First-principles data

Formula, Symmetry, System, Functional, Result
ordered Y2Mg0.5Zn0.5Se4, F-43m, at 0.5 GPa, PBE, cell length a 11.57 Å; ρ 4.619 g/cm³; average nearest-neighbor distance 2.645 Å; d_min(Mg–first shell) 2.592 Å; distance from magnesium to the furthest atom in its first coordination sphere 2.592 Å; volume change -0.918 %
LiPb2O6I, Fm-3m, +3% biaxial strain in the (111) plane, PBE, cell length a 8.195 Å; ρ 7.787 g/cm³; average nearest-neighbor distance 2.098 Å; d_min(O–first shell) 1.910 Å; distance from oxygen to the furthest atom in its first coordination sphere 2.189 Å; strain perpendicular to the (111) plane -1.830 %
BaZrSb6, C2/m, -1.2% biaxial strain in the (001) plane, PBE, cell length a 15.09 Å; unit-cell parameter b 4.254 Å; cell length c 9.672 Å; ρ 6.217 g/cm³; average nearest-neighbor distance 2.980 Å; d_min(Sb–first shell) 2.876 Å
WMoO6, -, sheet, PBE, cell length a 3.724 Å; unit-cell parameter b 3.851 Å; average nearest-neighbor distance 1.786 Å; geometric thickness (center to center of the outermost atoms) 6.440 Å; d_min(Mo–first shell) 1.679 Å; distance from molybdenum to the furthest atom in its first coordination sphere 2.109 Å